DFT results

- Cd1 Cu2 S4 Ti1 (#121), uniaxial strain ε = -0.5% along [100]: PBEsol lowest zone-center optical phonon frequency (negative if imaginary) 58.13 cm-1
- Al2 Co1 Ni2 Rh3 (#69): AM05+SOC net magnetization 0.27 μB per atom
- Ca1 Mg4 Si2 Sn2 Sr1 (#38): PET-MAD-S 1.6 (machine-learned potential) lowest zone-center optical phonon frequency (negative if imaginary) 78.57 cm-1
- Al2 B2 Ga1 N5 (#44): PET-OMat-S (machine-learned potential) V/N 8.8 A^3/atom
- Hg2Cd3 (C2/m): PBEsol lowest zone-center optical phonon frequency (negative if imaginary) 52.93 cm-1
- Mg2Hg2TeSe3 (Cm): HSE06 highest Γ-point phonon frequency of the simulation cell 285.8 cm-1, mixing energy relative to MgHgSe₂ and MgHgTe₂ in the Cm structure 11.04 meV per atom
- Ac1 Na1 Pb2 S4 (#139): r2SCAN electron effective mass 0.19 m0
- Mg6 O8 Sn1 (#225): r2SCAN D_calc 4.191 g/cc, mean distance to the closest neighbouring atom 2.091 angstrom, a-axis lattice constant 8.537 angstrom, mean bond length between the Mg site and its 6 nearest neighbours 2.136 angstrom
- Cd1 P1 Sb1 (#5), uniaxial strain ε = +1% along [100]: B3LYP lowest zone-center optical phonon frequency (negative if imaginary) 47.77 cm-1
- Al2 Ga1 N4 Sc1 (#111), uniaxial strain ε = -1.5% along [001]: r2SCAN E_strain 1.063 meV per atom, stress along the uniaxial loading direction (positive for tension) -1.974 GPa
- Al1 Pt1 V1 (#216): PBEsol (remark: without LO-TO splitting) highest phonon wavenumber at q = 0 (without LO–TO splitting) 309 cm-1
- Hg2 Se1 Te1 (#115): PET-OMat-S (machine-learned potential) V/N 33.9 A^3/atom